Computed values

The (100) surface of Pt4Pd4Bi [I4/mmm] (4.2 Å film) was studied in rev-vdW-DF2 (remark: doubtful: it includes the strain energy of another functional's geometry), where its specific surface energy equals 1.98 J m⁻².

Within DFT-LDA, a sheet of GaSBr [Pmn21] (1 layer) is found to have an electron affinity of 3.95 eV.

Within r2SCAN+D3(BJ)-ATM, a neutral Pd-on-Pt antisite in BaPt4Pd8 [C2/m] (26-atom cell, from the pure elements) is found to have an energy of formation of 0.27 eV.

Within r²SCAN, P_S (4-fold site) in a sheet of HRhS2 (1 in 16) is found to have a cell length a of 3.549 angstrom, a unit-cell edge length b of 4.608 angstrom, a geometric thickness (center to center of the outermost atoms) of 6.253 angstrom, an average distance from the impurity site to the 4 nearest atoms of 2.305 angstrom and a relative change in area per atom of -0.470 %.